Task: estimate the optB86b-vdW result for PaON (Pnma, orthorhombic).
Answer: density 11.00 g/cm³ and energy above competing phases -139 meV/atom